Formula, System, Theory, Remark, Result
NiSi growth on Ni/Si-terminated NiSi(111) by thermal ALD with Ni(iPr2DAD)2 as precursor and SiH₄ followed by H₂ as co-reactants, "doses: 10 Pa for 2 s then 100 Pa for 10 s then 100 Pa for 10 s, with 5 s purges, iPr-dad: 1,4-diisopropyl-1,4-diazabutadiene", a mean-field microkinetic model on r²SCAN+rVV10//rev-vdW-DF2 (worse than guessing on published processes), "this model missed its lab check; growth from the precursor alone may be false; the model has no sink for the precursor's carbon, so any that stays limits growth; no growth of NiSi, with solid SiC favoured; that may be false, as this functional puts deposition too far uphill", net Ni gain per ALD cycle at a substrate temperature of 300 °C 0.00 atoms/nm²; net Si gain per ALD cycle at a substrate temperature of 300 °C 0.00 atoms/nm²
"Ni(CO)₄/purge/Si₂Cl₆/purge/H₂/purge thermal ALD cycle for Ni₂Si on δ-Ni₂Si(100) (Ni-terminated, axes ordered b < a < c)", "doses: 10 Pa for 2 s then 100 Pa for 10 s then 100 Pa for 10 s, with 5 s purges", a mean-field microkinetic model on optB88-vdW//rev-vdW-DF2 (worse than guessing on published processes), "this model missed its lab check; growth from the precursor alone may be false; the model has no sink for the precursor's carbon, so any that stays limits growth; unlimited, CVD-like growth from an endless supply of gas, off the film's composition, with solid C favoured", net Ni gain per ALD cycle at a substrate temperature of 400 °C 160000 atoms/nm²; net Si gain per ALD cycle at a substrate temperature of 400 °C 2.4 atoms/nm²
"thermal ALD of NiSi2 on Si-terminated NiSi2(111) from NiCp(NO), then SiH2I2", "doses: 10 Pa for 2 s then 100 Pa for 10 s, with 5 s purges", a mean-field microkinetic model on rev-vdW-DF2 (worse than guessing on published processes), "this model missed its lab check; growth from the precursor alone may be false; the model has no sink for the precursor's carbon, so any that stays limits growth; some by-products' volatility is assumed; saturation is unsure, as dense layers rebuild the surface; no growth of NiSi2, with solid Si3N4 favoured; that may be false, as this functional puts deposition too far uphill; not yet steady", net Ni gain per ALD cycle at a substrate temperature of 200 °C 0.019 atoms/nm²; net Si gain per ALD cycle at a substrate temperature of 200 °C 0.031 atoms/nm²